Simulation summary

compound, space group, case, method, remark, result
TaScN2, P63/mmc, oxygen interstitial defect, r2SCAN, -, binding energy of one added O atom -0.05 eV; volume that one added O atom takes up 10.5 Å³; change of the cell's net moment with one O atom added 0.00 μB
LaNi4Si, Cmmm, interstitial O, r2SCAN, -, binding energy of one added O atom 2.39 eV; volume that one added O atom takes up 6.7 Å³; change of the cell's net moment with one O atom added 0.00 μB
Nb3Ge2, P4/mbm, oxygen interstitial defect, r2SCAN, -, binding energy of one added O atom 2.44 eV; volume that one added O atom takes up 7.0 Å³; change of the cell's net moment with one O atom added 0.00 μB
Ru2Ge3, P-4c2, oxygen interstitial defect, r2SCAN, -, binding energy of one added O atom -0.19 eV; volume that one added O atom takes up 8.7 Å³; change of the cell's net moment with one O atom added 0.00 μB
RhTa5, C2/m, oxygen interstitial defect, r2SCAN, -, binding energy of one added O atom 3.04 eV; volume that one added O atom takes up 7.6 Å³; change of the cell's net moment with one O atom added 0.00 μB
V8C7, P4332, oxygen interstitial defect, PBEsol, -, binding energy of one added O atom 2.27 eV; volume that one added O atom takes up 1.4 Å³; change of the cell's net moment with one O atom added 0.00 μB
ordered Mg0.5Cd0.5Te0.25Se0.75, C2, oxygen interstitial defect, r2SCAN, -, binding energy of one added O atom 1.02 eV; volume that one added O atom takes up 3.7 Å³; change of the cell's net moment with one O atom added 0.00 μB
Al4Si, I4/m, interstitial O, r2SCAN, -, binding energy of one added O atom 3.74 eV; volume that one added O atom takes up 10.8 Å³; change of the cell's net moment with one O atom added 0.00 μB
A15 Nb3Te, -, oxygen interstitial defect, PBEsol, -, binding energy of one added O atom 2.19 eV; volume that one added O atom takes up 13.4 Å³; change of the cell's net moment with one O atom added 0.00 μB
Sc5SiS4, I4/m, oxygen interstitial defect, r2SCAN, -, binding energy of one added O atom 2.97 eV; volume that one added O atom takes up 14.5 Å³; change of the cell's net moment with one O atom added 0.00 μB
Pt3MoSi4, Pnma, oxygen interstitial defect, PBEsol, -, binding energy of one added O atom 0.67 eV; volume that one added O atom takes up 10.5 Å³; change of the cell's net moment with one O atom added 0.00 μB
NbAsTe, Immm, oxygen interstitial defect, r2SCAN, -, binding energy of one added O atom 1.45 eV; volume that one added O atom takes up 13.8 Å³; change of the cell's net moment with one O atom added 0.00 μB
FeDy2SbO7, Imma, interstitial oxygen, r2SCAN+U, 4f moments left out, binding energy of one added O atom -0.97 eV; volume that one added O atom takes up 10.3 Å³; change of the cell's net moment with one O atom added 0.00 μB; size of the change of volume on adding one O atom 10.3 Å³